Formula	Symmetry	Theory	Result
trigonal BaBi₂O₆	P-31m, No. 162	r2SCAN	G-modulus 32 GPa; tensile modulus 84 GPa
tetragonal ThSc₂Mg	P4/mmm, No. 123	r2SCAN	total magnetic moment per atom 0.00 μB/atom